Simulation summary

4H-SiC (space group P63mc), Sc on Si's site next to a vacancy of Si, on the hexagonal site of Si and the quasi-cubic site of Si, net spin 3 μB at charge -2 and 2 μB at charge -3 | HISS (remark: the same atoms are lower as another defect; the spin is unsure; the pair isn't bound at some charges; such values missed their lab check) | photoluminescence linewidth at 0 K for recombination of a valence-band hole with the defect in charge state -3 0.34 eV
Zr in place of one Mo atom 0.1 Å below the Mo/Si-terminated tetragonal MoSi2(110) surface | r2SCAN+rVV10 on rescaled rev-vdW-DF2 geometries (remark: the same calculation in rev-vdW-DF2 missed its lab check on pure metals) | E_f(Zr_Mo) with respect to solid Zr and Mo -0.61 eV | solute segregation energy (zero at the corresponding site 4.6 Å deep, negative where this site is more stable) -1.84 eV
the gas-phase dissociative ionization e⁻ + P(NEt2)2(OH) → P(NEt2)(OH)⁺ + NEt2 + 2 e⁻ | r2SCAN-D4//ωB97X-D3(BJ) (remark: not checked against measurements) | thermodynamic energy threshold E_thr at 0 K 8.53 eV
Cu₃Al (space group No. 59), isolated [001] nanowire with a diameter of 0.74 nm, made, with the a axis shorter than b, 16 atoms per repeat, as Al4Cu12 | RPBE on rescaled r2SCAN geometries (remark: not checked against measurements) | energy per atom relative to the bulk crystal at 0 K 0.607 eV/atom | energy relative to bulk, normalised to the nominal surface area (T = 0 K) 1.43 J m-2
AbA-BcB-AbA-BcB-CaC-BcB-stacked 6L WSe₂, sites lettered from the bottom, anions in capitals | rev-vdW-DF2 with spin-orbit coupling (remark: not checked against measurements) | difference in mean electrostatic potential at the atomic sites (layer 2 minus layer 1, counted from the bottom) -40.4 mV | difference in mean electrostatic potential at the atomic sites (layer 3 minus layer 2, counted from the bottom) 49.5 mV | difference in mean electrostatic potential at the atomic sites (layer 4 minus layer 3, counted from the bottom) -51.4 mV | difference in mean electrostatic potential at the atomic sites (layer 5 minus layer 4, counted from the bottom) -51.1 mV | difference in mean electrostatic potential at the atomic sites (layer 6 minus layer 5, counted from the bottom) 40.4 mV
amorphous phase of GeS₂, one HCl molecule, at one cell's lowest site, centred 3.38 Å from the nearest atom of the undisturbed glass, closest contact H to S 2.23 Å | r2SCAN+rVV10 (remark: not checked against measurements; a learned potential made the glass; for the intact gas, which may also react with the glass) | solution energy (relative to the free gas, negative if bound) -0.45 eV | ZPE correction to E_sol 0.04 eV
ordered Ga₀.₁₂₅Al₀.₈₇₅N (space group No. 8), Pb-for-Al substitution, an ordered alloy, on the 2a site with 4 N neighbours at a mean 1.90 Å, with the pure elements as reservoirs | rev-vdW-DF2 with HSE06 band edges (remark: not checked against measurements) | defect formation enthalpy with the Fermi energy at midgap 6.44 eV | favoured charge state with the Fermi energy at the middle of the band gap 1 e
bare, unpassivated (001) surface of the C54 polymorph of TiSi₂, Si atom (bonded to 3 H and N, and to Ti of the surface) of intact adsorbed SiH3(NiPr2), coverage 0.64 per nm² | RPBE ΔSCF on r2SCAN+rVV10 geometries (remark: its lab check passed, but had no case like this; the thin slab distorts; the surface is metastable, as it has a lower form; a bond of the surface opens) | Si 2p3/2 BE (vs. EF, one-point calibration to experiment) 100.28 eV | binding energy offset of the silicon 2p3/2 photoemission peak from the substrate's own peak 1.20 eV
OH-terminated α-cristobalite SiO₂(101) with 4.9 single Si-OH groups per nm², band of the bend of OH bonded to Hf and Si (one mode per cell) at the reacting site after the step In-O-H* + HfCl4 → In-O-HfCl3* + HCl (earlier: InMe3 binds at O-H and loses Me as CH4, then H2O replaces the grafted group's Me with OH, releasing CH4 (twice)), 1.6 nm² cell | PBEsol (remark: not checked against measurements; another conformer than in r2SCAN+rVV10; the product may have lower forms) | absolute IR intensity A per cell (E-field perpendicular to the surface) 65 km/mol
dissociation step Mo(NH₃)P(ad) → MoP(ad) + NH₃(ad) on β-Mo₂N(001) with mixed Mo/N termination | harmonic transition-state theory on r2SCAN+rVV10//rev-vdW-DF2 (remark: the same calculation in rev-vdW-DF2 missed its lab check on barriers; the program warned about an electronic state) | base-10 logarithm of the per-site reverse rate constant in s⁻¹ at 300 °C and unit coverages 7.2
ferroelectric o-phase (Pca21) Hf₀.₅Zr₀.₅O₂ (001) layer between two grounded Mo (110) contacts, 8 cation planes thick, ordered alloy, bcc Mo strained to fit the film, abrupt single-domain model, polarization counted from cubic fluorite, with 1/2 H added for each outermost cation at its top interface, at the bottom electrode | TASK on r2SCAN+rVV10 geometries (remark: the same calculation in r2SCAN+rVV10 missed its lab check; includes any change in the interface's bonding) | change in the interfacial barrier EC − EF on ferroelectric switching (P away from minus toward the electrode) 0.14 eV
substitutional Zr atom in the top layer of Cu(100) | RPBE on rescaled rev-vdW-DF2 geometries (remark: the same calculation in rev-vdW-DF2 missed its lab check on pure metals) | E_f(Zr_Cu) with respect to solid Zr and Cu 0.46 eV | solute segregation energy (zero at the corresponding site 5.4 Å deep, negative where this site is more stable) 0.17 eV
zircon-type ZrSiO₄, Y-for-Zr substitution next to a La-for-Zr substitution, in its lowest form at each charge | HSE06 (remark: not checked against measurements) | relaxation volume at charge +1, Fermi level at the top of the valence band 27.0 Å^3 | relaxation volume in charge state +1 with the Fermi level at the conduction band minimum 31.4 Å^3
amorphous In-Ga-Zn oxide (In:Ga:Zn = 3:2:1), In atom (with a share of the trapped electrons; neighbours O at 2.11, 2.18, 2.21 and 2.37 Å; nearest metal In at 2.88 Å; 5.15 Å from the defect) at interstitial H (charge -1; as a hydroxyl; nearest metals Zn at 2.4 Å, Zn at 2.6 Å, Ga at 2.7 Å, In at 2.7 Å and In at 3.0 Å) | HSE06 ΔSCF on r2SCAN geometries (remark: not checked against measurements; a learned potential made the glass; metals trap two of the electrons, and in HSE06 such forms are almost never as stable as charge +1; includes a lasting rearrangement of the glass; without the cell's charged background, about 0.2 eV higher per unit of positive charge) | EB(In 3d) − ⟨EB(In 3d, defect-free film)⟩ -0.10 eV
sapphire (aluminum oxide), Ir-for-Al substitution, charge -2, spin 1, about C3 symmetry, nucleus: O with 3 Al at 1.78 to 1.91 Å and 1 Ir at 2.32 Å, 2.32 Å from the atom with the most spin, mean of 3 alike | HSE06 (remark: this charge is never the stable one) | ¹⁷O HFC principal value Aii (lowest in magnitude) -33.7 MHz | intermediate-magnitude principal value of the ¹⁷O hyperfine tensor -33.8 MHz | ¹⁷O HFC principal value Aii (greatest in magnitude) -52.2 MHz | core-polarisation term of the isotropic ¹⁷O HFCC 4.18 MHz
the reaction Co(iPr-amd)2(g) + Si2H6(g) → CoSi2(s) + 2 CH3CH(CH3)NCCH2(g) + 2 CH3CN(g) + C2H4(g) + 6 H2(g), iPr-amd: N,N'-diisopropylacetamidinate | ωB97M(2) with measured sublimation enthalpies and rev-vdW-DF2's formation energy of the solid (remark: the same calculation in ωB97M-V missed its lab check) | reaction enthalpy ΔH at T = 298 K 4.20 eV